Simulation summary

Within DFT (r2SCAN), TiAgF₅ (C2/c) is found to have a number of electrons in occupied 4d states per Ag atom of 9.9, an occupied Ag 4d band center relative to the valence band maximum of -0.76 eV, a number of electrons in occupied 3d states per Ti atom of 1.7, an occupied Ti 3d band center relative to the valence band maximum of -5.56 eV, a number of electrons in occupied 2p states per F atom of 5.5 and an occupied F 2p band center relative to the valence band maximum of -4.52 eV. Within DFT (r2SCAN), CdBi₂PbO₆ (R3) is found to have a number of electrons in occupied 6s states per Pb atom of 1.0, an occupied Pb 6s band center relative to the valence band maximum of -7.12 eV, a number of electrons in occupied 6p states per Pb atom of 0.9, an occupied Pb 6p band center relative to the valence band maximum of -3.56 eV, a number of electrons in occupied 6s states per Bi atom of 1.8 and an occupied Bi 6s band center relative to the valence band maximum of -8.22 eV. Within r2SCAN+rVV10, Re2Te3S (P-1) is found to have a number of electrons in occupied 5d states per Re atom of 5.9, an occupied Re 5d band center relative to the valence band maximum of -3.13 eV, a number of electrons in occupied 5s states per Te atom of 1.8, an occupied Te 5s band center relative to the valence band maximum of -11.68 eV, a number of electrons in occupied 5p states per Te atom of 4.1 and an occupied Te 5p band center relative to the valence band maximum of -3.47 eV. Within DFT (r2SCAN), AlGa₂Ti₉ (P4/mmm) is found to have a number of electrons in occupied 3d states per Ti atom of 2.9, a titanium 3d band centre (filled states only, Fermi level at zero) of -1.30 eV, a number of electrons in occupied 4s states per Ga atom of 1.2, a gallium 4s band centre (filled states only, Fermi level at zero) of -7.07 eV, a number of electrons in occupied 4p states per Ga atom of 2.7 and a gallium 4p band centre (filled states only, Fermi level at zero) of -2.64 eV. Within r2SCAN+U, LiUSiO5 (C2/c) is found to have a number of electrons in occupied 2p states per O atom of 4.9 and an occupied O 2p band center relative to the valence band maximum of -3.05 eV. Sc2PtAu (Amm2) was studied in DFT (r2SCAN), where its number of electrons in occupied 3d states per Sc atom equals 1.8, its scandium 3d band centre (filled states only, Fermi level at zero) equals -2.36 eV, its number of electrons in occupied 5d states per Pt atom equals 9.1, its platinum 5d band centre (filled states only, Fermi level at zero) equals -3.44 eV, its number of electrons in occupied 5d states per Au atom equals 9.6 and its gold 5d band centre (filled states only, Fermi level at zero) equals -5.50 eV. Within DFT (r2SCAN), Zr₄Mg₃ (P6₃/m) is found to have a number of electrons in occupied 4d states per Zr atom of 3.3 and a zirconium 4d band centre (filled states only, Fermi level at zero) of -1.26 eV. LaSbOTe₂ (P4/nmm) was studied in r2SCAN+rVV10, where its number of electrons in occupied 5d states per La atom equals 1.4, its lanthanum 5d band centre (filled states only, Fermi level at zero) equals -3.62 eV, its number of electrons in occupied 4f states per La atom equals 0.2, its lanthanum 4f band centre (filled states only, Fermi level at zero) equals -2.80 eV, its number of electrons in occupied 5s states per Sb atom equals 1.9 and its antimony 5s band centre (filled states only, Fermi level at zero) equals -9.27 eV. Within DFT (r2SCAN), RhPdRbF₆ (Imma) is found to have a number of electrons in occupied 4p states per Rb atom of 6.0, an occupied Rb 4p band center relative to the valence band maximum of -9.75 eV, a number of electrons in occupied 4d states per Pd atom of 8.3, an occupied Pd 4d band center relative to the valence band maximum of -1.95 eV, a number of electrons in occupied 4d states per Rh atom of 7.1 and an occupied Rh 4d band center relative to the valence band maximum of -2.20 eV. CuGa3 (P4/mmm) was studied in DFT (r2SCAN), where its number of electrons in occupied 3d states per Cu atom equals 9.7, its copper 3d band centre (filled states only, Fermi level at zero) equals -3.67 eV, its number of electrons in occupied 4s states per Ga atom equals 1.2, its gallium 4s band centre (filled states only, Fermi level at zero) equals -5.76 eV, its number of electrons in occupied 4p states per Ga atom equals 2.0 and its gallium 4p band centre (filled states only, Fermi level at zero) equals -4.51 eV. ThCN (C2/m) was studied in DFT (r2SCAN), where its number of electrons in occupied 6d states per Th atom equals 1.9, its occupied Th 6d band center relative to the valence band maximum equals -3.04 eV, its number of electrons in occupied 5f states per Th atom equals 0.6, its occupied Th 5f band center relative to the valence band maximum equals -1.73 eV, its number of electrons in occupied 2p states per C atom equals 2.8 and its occupied C 2p band center relative to the valence band maximum equals -3.25 eV. Ta2FeNiSn2 (I-42d) was studied in DFT (r2SCAN), where its number of electrons in occupied 5s states per Sn atom equals 1.3, its occupied Sn 5s band center relative to the valence band maximum equals -8.03 eV, its number of electrons in occupied 5p states per Sn atom equals 3.1 and its occupied Sn 5p band center relative to the valence band maximum equals -3.04 eV. Within r2SCAN+U, Sr2Pb2DyCu3O8 (P4/mmm) is found to have a number of electrons in occupied 3d states per Cu atom of 9.3, an occupied Cu 3d band center relative to the valence band maximum of -3.56 eV, a number of electrons in occupied 2p states per O atom of 5.1 and an occupied O 2p band center relative to the valence band maximum of -2.89 eV. Pd2Pt3B2 (C2/m) was studied in DFT (r2SCAN), where its number of electrons in occupied 4d states per Pd atom equals 9.2, its palladium 4d band centre (filled states only, Fermi level at zero) equals -3.19 eV, its number of electrons in occupied 5d states per Pt atom equals 8.9, its platinum 5d band centre (filled states only, Fermi level at zero) equals -3.91 eV, its number of electrons in occupied 2p states per B atom equals 2.4 and its boron 2p band centre (filled states only, Fermi level at zero) equals -5.57 eV. Within DFT (r2SCAN), Pu₂ThN₄ (Cmcm) is found to have a number of electrons in occupied 6d states per Th atom of 1.6, a thorium 6d band centre (filled states only, Fermi level at zero) of -3.23 eV, a number of electrons in occupied 5f states per Th atom of 0.6, a thorium 5f band centre (filled states only, Fermi level at zero) of -2.43 eV, a number of electrons in occupied 6d states per Pu atom of 1.6 and a plutonium 6d band centre (filled states only, Fermi level at zero) of -3.27 eV. Within DFT (r2SCAN), Tl₃Rb₅O (Cmcm) is found to have a number of electrons in occupied 2p states per O atom of 5.3 and an occupied O 2p band center relative to the valence band maximum of -1.61 eV.